Calculated properties

transition-state theory on PBEsol with r2SCAN+rVV10's prefactor gives a single Cu adatom on Mo(110) with Ag in a quarter of its top layer (remark: not checked against measurements; the added element's arrangement is assumed; the prefactor is assumed, and may be tenfold off) an adatom-surface atom exchange rate per path at 25 °C of 140 s⁻¹, an adatom-surface atom exchange rate per path at 100 °C of 16000 s⁻¹, an adatom-surface atom exchange rate per path at 250 °C of 3.4e+06 s⁻¹ and an adatom-surface atom exchange rate per path at 400 °C of 6.6e+07 s⁻¹.
transition-state theory on RPBE gives a single Ir adatom on fcc Co(100) (remark: the same calculation in r2SCAN+rVV10 missed its lab check on barriers; probably depends on the cell's size; the prefactor is assumed, and may be tenfold off) an adatom-surface atom exchange rate per path at 25 °C of 6.6e-06 s⁻¹, an adatom-surface atom exchange rate per path at 100 °C of 0.022 s⁻¹, an adatom-surface atom exchange rate per path at 250 °C of 230 s⁻¹ and an adatom-surface atom exchange rate per path at 400 °C of 38000 s⁻¹.
transition-state theory on r2SCAN+rVV10 predicts that a homoepitaxial Cu adatom on Cu(100) (remark: this method missed its lab check on barriers; the prefactor is assumed, and may be tenfold off) has an adatom-surface atom exchange rate per path at 25 °C of 0.0011 s⁻¹, an adatom-surface atom exchange rate per path at 100 °C of 1.5 s⁻¹, an adatom-surface atom exchange rate per path at 250 °C of 5300 s⁻¹ and an adatom-surface atom exchange rate per path at 400 °C of 490000 s⁻¹.
transition-state theory on RPBE with PBEsol's prefactor gives a single Mo adatom on Ta(110) with Co in a quarter of its top layer (remark: not checked against measurements; the adatom is metastable, as it's lower once it enters or rearranges the surface; the slab's magnetism may be an artefact; the added element's arrangement is assumed; the prefactor is assumed, and may be tenfold off) an adatom-surface atom exchange rate per path at 25 °C of 7.3e+07 s⁻¹, an adatom-surface atom exchange rate per path at 100 °C of 6.7e+08 s⁻¹, an adatom-surface atom exchange rate per path at 250 °C of 8.3e+09 s⁻¹ and an adatom-surface atom exchange rate per path at 400 °C of 3.4e+10 s⁻¹.